DFT results

compound, symmetry, system, theory, remark, result
B19 PtV, -, -, PBEsol+DMFT, -, maximum dynamically screened moment of a d shell in the paramagnetic state 0.498 μ_B; maximum instantaneous local moment of a d shell 1.976 μ_B; quasiparticle mass renormalization 1.497
BaZrPd2Sb2, P-3m1, -3% biaxial strain in the (0001) plane, PBEsol+DMFT, -, maximum dynamically screened moment of a d shell in the paramagnetic state 0.021 μ_B; maximum instantaneous local moment of a d shell 0.695 μ_B; quasiparticle mass renormalization 1.007
MoCu₂Cl₆, R3, -, PBEsol+DMFT, -, maximum dynamically screened moment of a d shell in the paramagnetic state 1.895 μ_B; maximum instantaneous local moment of a d shell 2.444 μ_B
NiPd2Fe, P4/mmm, "+2% biaxial strain in the (001) plane, other dimensions held", PBEsol+DMFT, -, maximum dynamically screened moment of a d shell in the paramagnetic state 2.938 μ_B; maximum instantaneous local moment of a d shell 3.053 μ_B
Ga₄RhRu₅Mn₂, Cm, "+3% biaxial strain in the (010) plane, other dimensions held", PBEsol+DMFT, not the ground state, maximum dynamically screened moment of a d shell in the paramagnetic state 3.218 μ_B; maximum instantaneous local moment of a d shell 3.471 μ_B
Al₄PtCoRh₂, R-3m, -1% biaxial strain in the (0001) plane, PBEsol+DMFT, -, maximum dynamically screened moment of a d shell in the paramagnetic state 0.544 μ_B; maximum instantaneous local moment of a d shell 1.384 μ_B; quasiparticle mass renormalization 1.558
ZnPtRhHf, I-4m2, -, PBEsol+DMFT, -, maximum dynamically screened moment of a d shell in the paramagnetic state 0.043 μ_B; maximum instantaneous local moment of a d shell 1.158 μ_B; quasiparticle mass renormalization 1.024
MgMoNbC, P-3m1, -, PBEsol+DMFT, -, maximum dynamically screened moment of a d shell in the paramagnetic state 0.146 μ_B; maximum instantaneous local moment of a d shell 1.760 μ_B; quasiparticle mass renormalization 1.114
FeNi₃, Pmmn, -, PBEsol+DMFT, -, maximum dynamically screened moment of a d shell in the paramagnetic state 2.426 μ_B; maximum instantaneous local moment of a d shell 2.690 μ_B
Ir₃FeNb₄, I4/mmm, -, PBEsol+DMFT, -, maximum dynamically screened moment of a d shell in the paramagnetic state 0.582 μ_B; maximum instantaneous local moment of a d shell 1.890 μ_B; quasiparticle mass renormalization 1.248
GaCoAu₄, Cmmm, -, PBEsol+DMFT, -, maximum dynamically screened moment of a d shell in the paramagnetic state 1.625 μ_B; maximum instantaneous local moment of a d shell 1.851 μ_B; quasiparticle mass renormalization 5.469
AlRuSr₂O₆, Fm-3m, -, PBEsol+DMFT, not the ground state, maximum dynamically screened moment of a d shell in the paramagnetic state 2.292 μ_B; maximum instantaneous local moment of a d shell 2.618 μ_B
rhombohedral perovskite CuLaO₃, -, -3% uniaxial strain along [0001], PBEsol+DMFT, -, maximum dynamically screened moment of a d shell in the paramagnetic state 0.108 μ_B; maximum instantaneous local moment of a d shell 0.938 μ_B; quasiparticle mass renormalization 1.312
Fe₄Hf₅Ge, P4/mmm, -, PBEsol+DMFT, -, maximum dynamically screened moment of a d shell in the paramagnetic state 0.230 μ_B; maximum instantaneous local moment of a d shell 1.683 μ_B; quasiparticle mass renormalization 1.231
Ga₂AuPdZr₂, P3m1, P3m1 order with 50% unlike pairs, PBEsol+DMFT, -, maximum dynamically screened moment of a d shell in the paramagnetic state 0.017 μ_B; maximum instantaneous local moment of a d shell 0.827 μ_B; quasiparticle mass renormalization 1.004
CoPd₂Ti, P4/mmm, -, PBEsol+DMFT, -, maximum dynamically screened moment of a d shell in the paramagnetic state 0.687 μ_B; maximum instantaneous local moment of a d shell 1.618 μ_B; quasiparticle mass renormalization 1.921
NiSmO₃, Pm-3m, started as Pm-3m, PBEsol+DMFT, -, maximum dynamically screened moment of a d shell in the paramagnetic state 0.443 μ_B; maximum instantaneous local moment of a d shell 1.297 μ_B; quasiparticle mass renormalization 2.365
Mn2IrRh2PtAl2, P-4m2, P-4m2 order with 67% unlike pairs, PBEsol+DMFT, -, maximum dynamically screened moment of a d shell in the paramagnetic state 3.897 μ_B; maximum instantaneous local moment of a d shell 4.009 μ_B
PtMn, Amm2, -, PBEsol+DMFT, not the ground state, maximum dynamically screened moment of a d shell in the paramagnetic state 3.962 μ_B; maximum instantaneous local moment of a d shell 4.061 μ_B
TiFeSb, P63mc, -, PBEsol+DMFT, -, maximum dynamically screened moment of a d shell in the paramagnetic state 0.682 μ_B; maximum instantaneous local moment of a d shell 1.824 μ_B; quasiparticle mass renormalization 1.685
Pd₄BaO₈, R-3m, -, PBEsol+DMFT, -, maximum dynamically screened moment of a d shell in the paramagnetic state 1.427 μ_B; maximum instantaneous local moment of a d shell 1.575 μ_B
Ga₅FeOs₄, P4/mmm, +0.8% biaxial strain in the (110) plane, PBEsol+DMFT, -, maximum dynamically screened moment of a d shell in the paramagnetic state 0.965 μ_B; maximum instantaneous local moment of a d shell 1.946 μ_B; quasiparticle mass renormalization 1.438
FeRuSrO₆, P-31c, -, PBEsol+DMFT, -, maximum dynamically screened moment of a d shell in the paramagnetic state 2.869 μ_B; maximum instantaneous local moment of a d shell 3.118 μ_B
NiAg4Al5, P3m1, -, PBEsol+DMFT, -, maximum dynamically screened moment of a d shell in the paramagnetic state 0.052 μ_B; maximum instantaneous local moment of a d shell 0.928 μ_B; quasiparticle mass renormalization 1.038
WNb₂Si₃C₆, P3m1, -, PBEsol+DMFT, -, maximum dynamically screened moment of a d shell in the paramagnetic state 0.061 μ_B; maximum instantaneous local moment of a d shell 1.664 μ_B; quasiparticle mass renormalization 1.030
Pt₃CrTe₈, C2/m, -, PBEsol+DMFT, -, maximum dynamically screened moment of a d shell in the paramagnetic state 3.334 μ_B; maximum instantaneous local moment of a d shell 3.553 μ_B
GaIr₂Fe₄Si, P-4m2, -, PBEsol+DMFT, -, maximum dynamically screened moment of a d shell in the paramagnetic state 2.593 μ_B; maximum instantaneous local moment of a d shell 2.791 μ_B
V₃WS₄Se₂Te₂, P3m1, -, PBEsol+DMFT, -, maximum dynamically screened moment of a d shell in the paramagnetic state 0.722 μ_B; maximum instantaneous local moment of a d shell 1.952 μ_B; quasiparticle mass renormalization 1.623
RhRuMnGe, F-43m, "-3% biaxial strain in the (001) plane, other dimensions held", PBEsol+DMFT, -, maximum dynamically screened moment of a d shell in the paramagnetic state 3.545 μ_B; maximum instantaneous local moment of a d shell 3.708 μ_B
TaTiSi, P-62m, -, PBEsol+DMFT, -, maximum dynamically screened moment of a d shell in the paramagnetic state 0.160 μ_B; maximum instantaneous local moment of a d shell 1.617 μ_B; quasiparticle mass renormalization 1.112
In₄PdSc₅, P4/mmm, -, PBEsol+DMFT, -, maximum dynamically screened moment of a d shell in the paramagnetic state 0.007 μ_B; maximum instantaneous local moment of a d shell 0.742 μ_B; quasiparticle mass renormalization 1.001
Cu₄IrNb, F-43m, -, PBEsol+DMFT, -, maximum dynamically screened moment of a d shell in the paramagnetic state 0.049 μ_B; maximum instantaneous local moment of a d shell 1.757 μ_B; quasiparticle mass renormalization 1.030